Calculated properties

| formula | symmetry | method | remark | result |
|---|---|---|---|---|
| Li4TaV2Mo5N12 | P321 | DFT-PBEsol | - | shear modulus 185 GPa; Young's modulus E 446 GPa |
| Ba3IrO6 | C2/m | DFT-HSE06 | - | calculated minimum vertical gap between the valence and conduction bands 2.05 eV |
| CrF5 | Pbcm | r2SCAN+U+rVV10 | - | site magnetic moment (max.) 0.84 Bohr magnetons; magnetic polarization J 0.00 T; ferromagnetic stabilization energy relative to the lowest competing magnetic order -3 meV per magnetic atom |
| Sc4ZrN2 | P63/mmc | DFT-r2SCAN | - | density 4.21 g cm⁻³; E_hull (compound itself excluded from the hull) 20 meV per atom; E_coh per atom 5.72 eV per atom; density of states at the Fermi energy 0.46 per eV per atom |
| GaTiN2 | R-3m | DFT-r2SCAN | - | density 6.34 g cm⁻³; E_hull (compound itself excluded from the hull) 403 meV per atom; E_coh per atom 5.17 eV per atom; density of states at the Fermi energy 0.40 per eV per atom |
| LaBiPdS5 | P21 | r2SCAN+rVV10 | - | atomic volume 21.7 Å^3/atom |
| ReCoCu2AuGe | Cm | DFT-r2SCAN | - | atomic volume 13.8 Å^3/atom |
| InGa2AlO6 | Pbca | DFT-r2SCAN | - | atomic volume 11.4 Å^3/atom |
| Bi3InTe6 | Pm | r2SCAN+rVV10 | - | atomic volume 35.3 Å^3/atom |
| Mn2NF | C2/m | DFT-r2SCAN | - | site magnetic moment (max.) 3.85 Bohr magnetons; magnetic polarization J 0.00 T; magnitude of the spin polarisation of the Fermi-level density of states 0.00 % |
| Fe2O(PO4) | I41md | a study of an altermagnet's splitting in HSE06 (with r2SCAN+U's k-mesh correction) | from a coarse k-mesh | mean altermagnetic spin-splitting energy calculated with the HSE06 hybrid functional 0.294 eV |
| YZr2Te3 | Pmm2 | r2SCAN+rVV10 | - | enthalpy of formation -1.21 eV per atom |